DFT (r2SCAN) predicts that orthorhombic ReRuP in #62 has a shear modulus of 143 GPa and a Young's modulus E of 370 GPa. DFT (r2SCAN) predicts that cubic AgAuCd2 in #225 has a shear modulus of 18 GPa and a Young's modulus E of 50 GPa. DFT-PBE gives orthorhombic TbCuZn in #62 a shear modulus of 17.1 GPa. DFT (r2SCAN) predicts that orthorhombic WReCo2B2 in #26 has a shear modulus of 196 GPa and a Young's modulus E of 499 GPa.